Calculated properties

With RPBE, we obtain for Cd4TeSe2S [P-42m] (remark: doubtful: it includes the strain energy of another functional's geometry) an energy of mixing from Cd4Se3S and Cd4Te3S in the P-43m structure of 7.943 meV/atom.